Computed values

[r2SCAN+rVV10] monoclinic P21/c ZrO2, lattice-matched to the polar phase's (011) plane under +1% biaxial strain, in its own preferred orientation by energy: average Bader charge per Zr atom = 2.68 e, average Bader charge per O atom = -1.34 e